With r²SCAN+rVV10, we obtain for triclinic HfSnSi<sub>2</sub>O<sub>8</sub> [P1, #1] (remark: doubtful: it includes the strain energy of another functional's geometry) an energy of mixing from HfSi3O8 and HfSn3O8 in the C2 structure of 2.722 meV/atom.